DFT results

r2SCAN meta-GGA gives MgPb₃S₂Se₂ (space group R3̄m) a ΔHf of -0.86 eV per atom.

GGA-PBEsol predicts that Au₃MnS₄ (space group I4̄2m) has a ΔHf of -0.06 eV per atom.

WC gives CuGa₅Hf (space group P4/mmm) a ΔHf of -0.22 eV per atom.

BLYP predicts that Nb₂ReZn (space group P4/mmm) has a ΔHf of -0.07 eV per atom.

HSE06 hybrid DFT gives beryllium selenide (BeSe) (space group P4₂/mnm) (remark: doubtful: it includes the strain energy of another functional's geometry) a ΔHf of -0.88 eV per atom.

GGA-PBEsol gives F₆MgRa₂ (space group I4/mmm) a ΔHf of -3.70 eV per atom.

PBEsol+D3(BJ) gives RbZn2BO3Cl2 (space group R32) (remark: doubtful: it includes the strain energy of another functional's geometry) a ΔHf of -1.87 eV per atom.

In experiments on InAsO4 (phase not stated), the formation enthalpy is -233.8 kcal/mol (298 K). GGA-PBEsol predicts that indium arsenate (InAsO₄) (space group I4̄) has a ΔHf of -1.30 eV per atom.